Si dangling bond backed by two O and one Si near the SiO2/Si(110) interface, 1.4 Å into the amorphous SiO2 from interface 1, total charge 0, reaction: Si-F + H2O → Si-OH + HF by HSE06 + transition-state theory with a kT/h prefactor (remark: one path at one site in one model; a route with other bond changes is lower; not checked against measurements) -> log10(kf/s⁻¹) with zero-point energy correction at 125 °C -9.0, log10(kf/s⁻¹) with zero-point energy correction at 400 °C 0.2
oxygen vacancy with added nitrogen near the interface between GeO2 and (001) germanium, depth in a-GeO2 = 0.4 Å, relative to interface 1 by DFT-r2SCAN (remark: one site in one model; one charge is only metastable; the same calculation in HSE06 missed its lab check) -> (+1/0) charge transition level above the Ge VBM -0.22 eV, (+1/-1) charge transition level above the Ge VBM -0.17 eV, (0/-1) charge transition level above the Ge VBM -0.11 eV
diamond (Fd-3m) with Bi_C defects at a concentration of 2.8×10²¹ cm⁻³ (site fraction 1.56%), ordered doping, neutral -43m-symmetry centers, lattice parameters constrained to those of the undoped r2SCAN crystal by DFT-r2SCAN (remark: not checked against measurements) -> mean nearest-neighbour distance of bismuth 1.931 angstrom, Bi offset from the regular lattice position 0.00 angstrom, average bond length of the replaced host atom before doping 1.541 angstrom
zincblende gallium monoarsenide, Se-vacancy pair (Se_As–V_Ga), charge -1, spin 1/2, about Cs symmetry, nucleus: Se with 3 Ga at 2.48 Å, part of the defect, 3.8 Å from the atom with the most spin by DFT-HSE06 (remark: probably depends on the cell's size; the isotropic part lacks core polarization; in a test radical the isotropic part was over 25% off the all-electron value) -> ⁷⁷Se A-tensor principal component of least magnitude -2.42 MHz, selenium-77 hyperfine interaction tensor eigenvalue with the second-largest absolute value -9.34 MHz, principal value of A(⁷⁷Se) with the largest magnitude -10.0 MHz
4H-SiC (P63mc), Ru on Si's site, 4H polytype, charge +1, spin 1/2, on the hexagonal site of Si, about C1 symmetry, nucleus: Si with 4 C at 1.88 to 1.91 Å, 3.11 Å from the atom with the most spin by DD-PBE0 on HSE06 geometries (remark: sensitive to the k-mesh) -> Voronoi spin population of the atom 0.019 electrons
amorphous InGaZnO_x (In/Ga/Zn molar ratio 5/1/3), O atom (bonded to 2 In and 2 Zn; 2.80 Å from the defect) at an O vacancy (charge +2; the missing O was bonded to 2 In and 2 Zn; nearest metals In at 2.1 Å, Zn at 2.4 Å, In at 2.6 Å, Zn at 2.8 Å and Zn at 2.8 Å) by HSE06 on r2SCAN geometries (remark: such values missed their lab check; a learned potential made the glass; includes a lasting rearrangement of the glass) -> oxygen-17 quadrupolar coupling C_Q 2.35 MHz
the reaction NiCp(NO)* + H* → Ni(NO)* + CpH* on Ni/Si-terminated NiSi(010) (axes b < a < c) by rev-vdW-DF2 (remark: this method missed its lab check; the path may rise further; only an estimate, as no saddle converged) -> Ea relative to separately adsorbed reactants 1.42 eV
interstitial N2 in amorphous InGaZnO_x (In:Ga:Zn = 1:1:4) by DFT-r2SCAN (remark: a learned potential made the glass; not checked against measurements; a lower hop is often missed; one hop doesn't show how mobile it is) -> σ(min. single-hop Ea) over void-adjacent sites (N2 migration, q = 0) 0.64 eV
C (Fd-3m), Mg on C's site next to N on C's site, in its lowest form at each charge by DFT-HSE06 -> relaxation volume of the defect with charge 0 9.8 Å³, biaxial strain coefficient of the defect formation energy ((001) plane, tensile positive), lowest value over all orientations, charge state 0 -542 meV/%, largest (most positive or least negative) strain derivative of the formation energy among defect orientations, (001) biaxial tension, q = 0 -490 meV/%, minimum ∂E_form/∂ε over orientations, uniaxial tension along [110] with lateral relaxation, charge state 0 -280 meV/%, rate of change of the formation energy with uniaxial-stress tensile strain along [110], q = 0, highest value over orientations -214 meV/%
m-HfO2(-111), bare before treatment, with S on O sites at 3.1 nm⁻², recoil ejection of HfS from the surface, 17.27 eV outward normal kick, whole HfS moiety with shared ligands, anchored by 4 Hf-O, 1 Hf-S and 1 S-Hf bonds, Hf 1.48 Å below the highest atom, 1.31 nm² cell, 0 K, 1 trajectory by r2SCAN molecular dynamics (remark: may be off, as the trajectory didn't conserve energy well) -> emission angle θ with respect to the surface normal as the HfS2 comes clear 26 °, in-plane translational energy of HfS2 on leaving the surface 0.15 eV, kinetic energy of the HfS2 group about its centre of mass as it comes free 0.80 eV, kinetic energy Ek of the slab as the HfS2 comes free of the surface 2.02 eV, displacement of the most displaced slab atom as the departing HfS2 clears the surface 0.77 angstrom
gas-phase conversion of SnCl2 to Sn(SiCl3)Cl via silylation by SiHCl3 with release of HCl by ωB97M-V//ωB97X-D3(BJ) (remark: not checked against measurements) -> enthalpy of reaction at 298 K 127.0 kJ/mol, reaction free energy ΔG at 100 °C and 1 bar 129.5 kJ/mol, reaction free energy ΔG at 200 °C and 1 bar 131.2 kJ/mol, reaction free energy ΔG at 300 °C and 1 bar 132.9 kJ/mol, reaction free energy ΔG at 400 °C and 1 bar 134.7 kJ/mol
gaseous TiF4(AsH3), name: (arsine)tetrafluorotitanium by binary-encounter-Bethe (BEB) theory on G0W0 levels//ωB97X-D3(BJ) (remark: not checked against measurements) -> total electron ionization cross section at 12 eV 0.0793 Å², total electron ionization cross section at 15 eV 0.541 Å², total electron ionization cross section at 20 eV 2.97 Å², total electron ionization cross section at 30 eV 6.99 Å², total electron ionization cross section at 50 eV 10.7 Å², total electron ionization cross section at 70 eV 12.1 Å²
wurtzite gallium mononitride (P6_3mc, #186), Be-Ca pair (Be_Ga–Ca_Ga), μ_tot(q = 0) = 0 μB, μ_tot(q = -1) = 1 μB by DFT-HSE06 (remark: from an extrapolated curve; such values missed their lab check) -> energy released on relaxing charge state 0 from the equilibrium geometry of charge state -1 to its own 1.53 eV, energy released on relaxing charge state -1 from the equilibrium geometry of charge state 0 to its own 3.49 eV
P21/c Hf0.5Zr0.5O2 with 3.12% of the cations replaced by Sr and 3.12% by W, zero external stress, random alloy modelled by one Hf15Zr15SrWO64 SQS by DFT-r2SCAN (remark: not checked against measurements) -> mean optical dielectric constant 4.75
magnesium monoxide (MgO) (Fm-3m, #225), Hg replacing Mg, charge +2, spin 1, about Oh symmetry, nucleus: O with 5 Mg at 2.13 to 2.16 Å and 1 Hg at 2.15 Å, 2.15 Å from the atom with the most spin, mean of 6 alike by r2SCAN on HSE06 geometries -> ¹⁷O CQ -6.78 MHz, Voronoi spin population of the atom 0.228 electrons
rocksalt lead monoselenide (Fm-3m, #225), interstitial H atom by DD-RSH-CAM -> nearest-neighbour H–Se distance, charge state +1 1.50 angstrom, nearest-neighbour H–Pb distance, charge state -1 2.22 angstrom